CoCu (space group P-3m1) | MACE-MPA-0 (machine-learned potential) | lowest ω<sub>opt</sub>(Γ) (< 0 if imaginary) 83.67 cm⁻¹
FePdNi<sub>2</sub> (space group I4/mmm) | GGA-PBEsol | lowest ω<sub>opt</sub>(Γ) (< 0 if imaginary) 166.1 cm⁻¹
Hg<sub>2</sub>ZnTe<sub>3</sub> (space group Imm2) | Stillinger-Weber (force field) | lowest ω<sub>opt</sub>(Γ) (< 0 if imaginary) 46.70 cm⁻¹
SnPtS<sub>2</sub>Se<sub>2</sub> (space group C2/m) | SevenNet-0+D3(BJ) (machine-learned potential) | lowest ω<sub>opt</sub>(Γ) (< 0 if imaginary) 53.17 cm⁻¹
Hg<sub>2</sub>AsI (space group R3m) | PET-OMAD-S (machine-learned potential) | lowest ω<sub>opt</sub>(Γ) (< 0 if imaginary) 21.25 cm⁻¹
NbCo<sub>2</sub>Al (space group P4/mmm) | GGA-PBEsol | lowest ω<sub>opt</sub>(Γ) (< 0 if imaginary) 168.5 cm⁻¹
SnSb<sub>2</sub>Se<sub>2</sub>Te<sub>2</sub> (space group R3m) | LDA | lowest ω<sub>opt</sub>(Γ) (< 0 if imaginary) 40.12 cm⁻¹
PbSiCS (space group R3m) | PBE+D3(BJ) | lowest ω<sub>opt</sub>(Γ) (< 0 if imaginary) 82.06 cm⁻¹
PdNiGe<sub>2</sub> (space group P2<sub>1</sub>/m) | MACE-MPA-0 (machine-learned potential) | lowest ω<sub>opt</sub>(Γ) (< 0 if imaginary) 81.99 cm⁻¹
Ru<sub>2</sub>Pt<sub>2</sub>NiAl<sub>5</sub> (space group P4mm) | GGA-PBE | lowest ω<sub>opt</sub>(Γ) (< 0 if imaginary) 61.34 cm⁻¹
TaNbC<sub>2</sub> (space group P-6m2) | SevenNet-0 (machine-learned potential) | lowest ω<sub>opt</sub>(Γ) (< 0 if imaginary) 98.19 cm⁻¹
CoPtNi (space group P3m1) | GGA-PBEsol | lowest ω<sub>opt</sub>(Γ) (< 0 if imaginary) 92.55 cm⁻¹
TaNbRu<sub>2</sub> (space group P2/m) | PET-OMat-S (machine-learned potential) | lowest ω<sub>opt</sub>(Γ) (< 0 if imaginary) 62.96 cm⁻¹
PbSnI<sub>4</sub> (space group P2/m) | PET-OMat-S+D3(BJ) (machine-learned potential) | lowest ω<sub>opt</sub>(Γ) (< 0 if imaginary) 28.53 cm⁻¹
Cu<sub>2</sub>InAlO<sub>4</sub> (space group C2/m) | GGA-PBE | lowest ω<sub>opt</sub>(Γ) (< 0 if imaginary) 100.1 cm⁻¹
SnSi3CGe3 (space group Cm) | PET-MAD-S 1.6 (machine-learned potential) | lowest ω<sub>opt</sub>(Γ) (< 0 if imaginary) 85.27 cm⁻¹
Ga<sub>5</sub>P<sub>4</sub>As (space group Cm) | GGA-PBE | lowest ω<sub>opt</sub>(Γ) (< 0 if imaginary) 76.93 cm⁻¹
Ga4PAs2Sb (space group Cm) | PET-OMAD-S (machine-learned potential) | lowest ω<sub>opt</sub>(Γ) (< 0 if imaginary) 50.23 cm⁻¹
Fe2Co3Ga (space group P4/mmm) | GGA-PBEsol | lowest ω<sub>opt</sub>(Γ) (< 0 if imaginary) 145.6 cm⁻¹
CoPtSi2 (space group Pmc21) | MACE-MPA-0 (machine-learned potential) | lowest ω<sub>opt</sub>(Γ) (< 0 if imaginary) 71.52 cm⁻¹
WGeSi (space group C2/m) | PET-OMAD-S (machine-learned potential) | lowest ω<sub>opt</sub>(Γ) (< 0 if imaginary) 95.14 cm⁻¹
NiAg<sub>2</sub>Al<sub>3</sub> (space group P4/mmm) | GGA-PBE | lowest ω<sub>opt</sub>(Γ) (< 0 if imaginary) 58.11 cm⁻¹
InAlO<sub>3</sub> (space group R3m) | MACE-MPA-0 (machine-learned potential) | lowest ω<sub>opt</sub>(Γ) (< 0 if imaginary) 175.8 cm⁻¹
MgCdHgTe<sub>3</sub> (space group Imm2) | PET-OMAD-S (machine-learned potential) | lowest ω<sub>opt</sub>(Γ) (< 0 if imaginary) 19.27 cm⁻¹